DFT results

With a learned potential, which relaxed it where DFT didn't, we obtain for BaHgGeTe4 [I-4] a volume V from ML-potential-only geometry optimization of 35.05 A^3/atom, a formation energy ΔE_f predicted by a machine-learned interatomic potential (MLIP) for its own relaxed structure of -0.679 eV per atom and an energy relative to competing phases after MLIP-only relaxation of 36 meV per atom.
With r²SCAN, we obtain for GdAuAl3 intermetallic [P4/nmm, no. 129] (remark: the magnetic order is undecided) a net magnetization of 1.44 μB/atom.
Calculations on CrWN2 (chromium tungsten nitride) [Amm2, no. 38] with r²SCAN yield a crystal density of 10.77 g/cm3 and an atomization energy per atom of 5.88 eV per atom.
Calculations on NaMn2SbTe [I4_1md, no. 109] with a study of an altermagnet's splitting in HSE06 (with r²SCAN+rVV10's k-mesh correction) (remark: from a coarse k-mesh) yield an average altermagnetic spin splitting (HSE06) of 0.229 eV.